DFT results

amorphous InGaZnO$_4$ quenched at 270 K/ps, O atom (bonded to 2 In, 1 Ga and 1 Zn; 2.85 Å from the defect) at an O vacancy (charge 0; the missing O was bonded to 2 In and 2 Zn; nearest metals Zn at 1.5 Å, Zn at 1.9 Å, In at 1.9 Å, In at 2.4 Å and Ga at 3.5 Å) / r2SCAN (remark: not checked against measurements; a learned potential made the glass; with the core hole its sign may differ) / initial-state chemical shift of the O 1s binding energy from its mean in the defect-free film 0.22 eV / initial-state chemical shift of the O 1s XPS binding energy from the same atom's defect-free value 0.15 eV
amorphous Ga2O3, O atom (bonded to 3 Ga; 3.45 Å from the defect) at interstitial H (charge -1; as H on metal; nearest metals Ga at 1.5 Å, Ga at 3.0 Å, Ga at 3.1 Å, Ga at 3.1 Å and Ga at 3.2 Å) / r2SCAN (remark: not checked against measurements; a learned potential made the glass; usually not the lowest form at this charge; without the cell's charged background, about 0.2 eV higher per unit of positive charge; with the core hole its sign may differ) / initial-state chemical shift of the O 1s binding energy from its mean in the defect-free film 0.61 eV / initial-state chemical shift of the O 1s XPS binding energy from the same atom's defect-free value -0.01 eV
amorphous indium gallium zinc oxide with an atomic ratio of In:Ga:Zn = 1:1:2, O atom (of a hydroxyl; neighbours Zn at 1.93 Å (which has 4 O), Ga at 1.99 Å (5 O); H at 0.991 Å; 0.99 Å from the defect) at interstitial H (charge -1; as a hydroxyl; nearest metals Zn at 2.3 Å, Zn at 2.3 Å, Ga at 2.5 Å, Ga at 2.8 Å and In at 3.0 Å) / r2SCAN (remark: not checked against measurements; a learned potential made the glass; metals trap two of the electrons, and in HSE06 such forms are almost never as stable as charge +1; without the cell's charged background, about 0.2 eV higher per unit of positive charge; with the core hole its sign may differ) / initial-state chemical shift of the O 1s binding energy from its mean in the defect-free film -0.04 eV / initial-state chemical shift of the O 1s XPS binding energy from the same atom's defect-free value 0.21 eV
amorphous indium gallium zinc oxide with an atomic ratio of In:Ga:Zn = 4:2:3, O atom (neighbours Ga at 1.83 Å (which has 4 O), Zn at 1.96 Å (4 O), In at 2.10 Å (5 O)), quenched sample no. 6, free of defects / r2SCAN (remark: not checked against measurements; a learned potential made the glass) / initial-state chemical shift of the O 1s binding energy from its mean in the defect-free film 0.14 eV
amorphous indium-gallium oxide (3:1 In:Ga), O atom (bonded to 3 In and 1 Ga; 3.95 Å from the defect) at interstitial H (charge +1; as a hydroxyl; nearest metals In at 2.5 Å, In at 2.7 Å, In at 2.7 Å, Ga at 2.8 Å and Ga at 2.9 Å) / r2SCAN (remark: not checked against measurements; a learned potential made the glass; includes a lasting rearrangement of the glass; without the cell's charged background, about 0.2 eV higher per unit of positive charge; with the core hole its sign may differ) / initial-state chemical shift of the O 1s binding energy from its mean in the defect-free film -0.15 eV / initial-state chemical shift of the O 1s XPS binding energy from the same atom's defect-free value 0.11 eV
amorphous indium gallium zinc oxide with an atomic ratio of In:Ga:Zn = 1:2:1, O atom (bonded to 2 In and 1 Ga; 3.04 Å from the defect) at interstitial H (charge +1; as a hydroxyl; nearest metals Zn at 2.4 Å, Ga at 2.4 Å, In at 2.4 Å, Ga at 2.8 Å and In at 2.8 Å) / r2SCAN (remark: not checked against measurements; a learned potential made the glass; without the cell's charged background, about 0.2 eV higher per unit of positive charge; with the core hole its sign may differ) / initial-state chemical shift of the O 1s binding energy from its mean in the defect-free film -0.03 eV / initial-state chemical shift of the O 1s XPS binding energy from the same atom's defect-free value 0.34 eV
amorphous gallium-zinc oxide (1:2 Ga:Zn), O atom (bonded to 1 Ga and 2 Zn; 3.54 Å from the defect) at interstitial H (charge -1; as a hydroxyl; nearest metals Zn at 2.5 Å, Zn at 2.7 Å, Zn at 2.8 Å, Ga at 2.9 Å and Ga at 3.0 Å) / r2SCAN (remark: not checked against measurements; a learned potential made the glass; it may ionize in a larger cell; metals trap two of the electrons, and in HSE06 such forms are almost never as stable as charge +1; without the cell's charged background, about 0.2 eV higher per unit of positive charge; with the core hole its sign may differ) / initial-state chemical shift of the O 1s binding energy from its mean in the defect-free film -0.30 eV / initial-state chemical shift of the O 1s XPS binding energy from the same atom's defect-free value -0.09 eV
amorphous indium gallium zinc oxide with an atomic ratio of In:Ga:Zn = 3:1:2, O atom (bonded to 2 In and 2 Zn; to 3 In and 1 Zn without the defect; 2.55 Å from the defect) at interstitial H (charge -1; as H on metal; nearest metals In at 1.8 Å, In at 2.1 Å, Zn at 2.6 Å, Ga at 3.1 Å and In at 3.2 Å) / r2SCAN (remark: not checked against measurements; a learned potential made the glass; usually not the lowest form at this charge; without the cell's charged background, about 0.2 eV higher per unit of positive charge; with the core hole its sign may differ) / initial-state chemical shift of the O 1s binding energy from its mean in the defect-free film -0.07 eV / initial-state chemical shift of the O 1s XPS binding energy from the same atom's defect-free value 0.03 eV